At the DFT (PBEsol) level, Zr₃GeO₈ (I4̄2m) shows a unit-cell parameter a of 4.994 angstrom and a c-axis length of 10.41 angstrom. In experiments on it, a = 5.005, c = 10.55 Å (neutron diffraction).
At the PBE+D3(BJ) level, Sb substituting for Se (site 1 of 3) in ordered GeS₀.₅Se₁.₅ (P3m1) (1 in every 12 substituted) shows a unit-cell parameter a of 3.600 angstrom, a c-axis length of 11.75 angstrom, a ⟨d⟩ from the doped site to its 3 NNs of 2.538 angstrom and a volume change per atom of 1.944 %.
At the DFT (PBEsol) level, NbScSi₂ (Pmn2₁) ((010) biaxial strain ε_∥ = -2.4%, ordered-cell indexing) shows a unit-cell parameter a of 3.571 angstrom, a unit cell dimension b of 7.029 angstrom and a c-axis length of 5.005 angstrom.
According to DFT (PBEsol), O substituting for F in CaF₂ (I4/mmm) (-2% equibiaxial strain parallel to (001), O doping level 12.5%) has a unit-cell parameter a of 3.760 angstrom, a c-axis length of 5.580 angstrom, a ⟨d⟩ from the doped site to its 4 NNs of 2.361 angstrom and a volume change per atom of 1.575 %.